ordered GaSb0.75As0.25 (P-43m, No. 215) | DFT (PBEsol) | near-Fermi-level density of states (DOS, window half-width ≈ 0.4 eV) 0.040 states/eV per atom | isotropic shear modulus μ (Hill approximation) 32.77 GPa | Hill-averaged Young's modulus 82.03 GPa | mixing enthalpy with respect to F-43m GaSb and F-43m GaAs 21.43 meV atom⁻¹ | Hill-averaged Poisson ratio 0.252 | Vickers hardness (empirical model) 4.949 GPa
fcc palladium, neutral H interstitial defect, 27 atoms per supercell | DFT (PBE) (remark: doubtful) | near-Fermi-level density of states (DOS, window half-width ≈ 0.4 eV) 1.544 states/eV per atom
HfZr (R-3m), (10-10) surface, 6.3 Å film | DFT (PBEsol) | near-Fermi-level density of states (DOS, window half-width ≈ 0.2 eV) 1.257 states/eV per atom
Al7Mo (Pm-3, No. 200), neutral H interstitial defect, 32-atom cell, chemical potentials of the pure elements | PET-MAD-S 1.6 (machine-learned potential) | ΔEf 0.21 eV
SnSiGe2O8 (P2/m) | DFT (PBE) | mean bond length at the Si site for 6-fold coordination 1.844 Å | mean bond length at the Ge site for 6-fold coordination 1.923 Å
ordered Ge0.25Si0.75O2 (Cmmm, No. 65), neutral Si vacancy defect (site 2 of 2), 24-atom cell, chemical potentials of the pure elements | DFT (PBEsol) | ΔEf 14.23 eV
ZrTe2 (P-3m1), sheet, 4 layers | LDA (VWN) | near-Fermi-level density of states (DOS, window half-width ≈ 0.2 eV) 0.344 states/eV per atom
ordered Sn0.125Si0.875 (P-4m2, No. 115), substitutional Al impurity at the Si site (site 3 of 4), 1 of 28 replaced | WC (remark: doubtful: it includes the strain energy of another functional's geometry) | substitutional energy 0.67 eV